{"formula": "InGaZnO4", "sg": "#10", "case": "Re dopant on a Ga site, ordered cations, spin moment of 2 μB in the +2 charge state and 3 μB in the +1 charge state", "xc": "r²SCAN + one-dimensional multiphonon theory with HSE06 coupling", "remark": "one charge would lose its carrier to a band; from an extrapolated curve; such values missed their lab check badly, and real capture can be far faster", "direct NMP hole capture cross section, 300 K, charge state +1 [cm²]": 9.8e-21}